At the PBEsol level, Fe3Pt (I4/mmm) shows a density of states N(E) averaged over approximately EF ± 0.2 eV of 1.159 states/eV per atom, a spin polarization ratio near the Fermi energy of -39.73 %, an arithmetic mean of the Voigt and Reuss shear moduli of 42.05 GPa, a Hill-averaged Young's modulus of 117.0 GPa, an elastic constant C11 of 208.1 GPa and an elastic constant C12 of 192.0 GPa.

According to SCAN, an In atom occupying a Sn lattice site (InSn) in KSn2I5 (Fmmm) (1 of 8 replaced) (remark: doubtful: it includes the strain energy of another functional's geometry) has an energy of substitution of 0.41 eV.

According to r2SCAN, a Ru atom occupying a Sr lattice site (RuSr) (17-fold site) in monoclinic strontium orthosilicate (1 of 8 replaced) has an energy of substitution of 8.02 eV.

At the PBEsol level, Cd substituting for Na in Na2Ti6O13 (C2/m) (1 in 4) (remark: doubtful) shows a cell spin magnetic moment of 0.111 μB and a maximum atom-resolved spin moment of 0.017 μB.